Compound, Case, Theory, Remark, Shortest Si–Ni bond length [Å], Largest bonded Si–Ni distance [Å], r(Si_surf–C_ads) [Å]
"bare, unpassivated NiSi(010) (space group No. 62, Pnma setting, b shortest)", "surface Si atom (bonded to 4 Ni, and to C of the adsorbate; 0.1 Å above the adsorbate-free surface's top heavy atom) beside intact adsorbed CF2, surface coverage 0.89 nm⁻²", r2SCAN+rVV10, "the thin slab distorts; the surface is metastable, as it has a lower form; at best metastable, as a reacted form is lower; a bond of the surface opens", 2.31, 2.36, 1.99